First-principles data

TASK predicts that a Ga vacancy near the Si₃N₄/Al₀.₂₅Ga₀.₇₅N interface, polar faces (interface 1 (Si₃N₄ against metal-polar (0001) Al₀.₂₅Ga₀.₇₅N), 3.2 Å into Al₀.₂₅Ga₀.₇₅N, bonded to 4 N) (remark: one site in one model; a metastable level in HSE06; the defect moves or rebonds away from this site; includes a wider rearrangement of the stack; the same calculation in HSE06 missed its lab check) has a Fermi level position above the Al₀.₂₅Ga₀.₇₅N VBM where the stable charge state changes between +3 and +2 of 0.63 eV.
HSE06 gives a Ga vacancy near the SiO₂/Al₀.₂₅Ga₀.₇₅N interface, polar faces (interface 1 (SiO₂ against metal-polar (0001) Al₀.₂₅Ga₀.₇₅N), 5.8 Å into Al₀.₂₅Ga₀.₇₅N, bonded to 4 N) (remark: one site in one model; a metastable level; the defect moves or rebonds away from this site; includes a wider rearrangement of the stack; not converged with the cell's size; an unsure charge correction; this method missed its lab check) a Fermi level position above the Al₀.₂₅Ga₀.₇₅N VBM where the stable charge state changes between +3 and +2 of 1.25 eV, a depth of the (+3/+2) level below the Al₀.₂₅Ga₀.₇₅N conduction band minimum of 2.47 eV, a thermodynamic charge-state transition energy (+3/+2) measured from the valence band top of amorphous SiO₂ of 2.14 eV and a thermodynamic transition level (+3/+2), energy below the conduction band minimum of amorphous SiO₂ of 5.33 eV.